Computed values

Calculations on ordered CdS0.4Se0.2Te0.4 (No. 8) with PBEsol yield a compression modulus of 50 GPa.
With PBEsol, we obtain for VNbSb4 (No. 8) a compression modulus of 105 GPa.
Calculations on In2B2As3Sb (Cm) with PBEsol yield a compression modulus of 68 GPa.
With MACE-MPA-0 (machine-learned potential), we obtain for CaCsSbBr6 (No. 149) a compression modulus of 10 GPa.
With SevenNet-0 (machine-learned potential), we obtain for Cs4Rb4Te3Se (I4mm) a compression modulus of 11 GPa.
With PET-OMat-S (machine-learned potential), we obtain for ZnRhHfSc (No. 99) a compression modulus of 107 GPa.
With PBEsol, we obtain for W3Nb (No. 71) a compression modulus of 287 GPa.
With LDA, we obtain for ordered PbSnSe0.5Te1.5 (No. 160) a compression modulus of 46 GPa.
Calculations on Bi2SnBa2 (No. 12) with PET-OMat-S+D3(BJ) (machine-learned potential) yield a compression modulus of 29 GPa.
Calculations on Ni3PdFe (No. 2) with PET-OMat-S (machine-learned potential) yield a compression modulus of 175 GPa.
Calculations on TiPt5Au3 (Imm2) with EAM (force field) yield a compression modulus of 207 GPa.
Calculations on Ni5CoTi6 (No. 12) with MACE-MPA-0 (machine-learned potential) yield a compression modulus of 147 GPa.